Task: estimate the r2SCAN with a full core hole result for an O atom (neighbours Zn at 1.87 Å (which has 3 O), Zn at 1.98 Å (4 O), Zn at 2.08 Å (4 O), In at 2.20 Å (3 O); 2.55 Å from the defect) at an O vacancy (charge 0; the missing O was bonded to 3 In and 1 Zn; nearest metals In at 1.5 Å, In at 2.0 Å, Zn at 2.8 Å, In at 2.8 Å and In at 3.3 Å) in InGaZnO$_4$ (amorphous, low density, 5.24 g/cm³) (1 eV broadening, energy scale calibrated to ZnO's measured peak) (remark: not checked against measurements; a learned potential made the glass).
Answer: O K-edge absorption cross section at the 1st of 4 peaks 0.95 Mb, X-ray absorption cross-section σ at the 2nd of 4 O K-edge peaks 0.88 Mb, O K-edge XANES peak cross-section (peak 3 of 4) 0.54 Mb and σ$_{peak}$ (O K-edge, peak 4 of 4) 0.38 Mb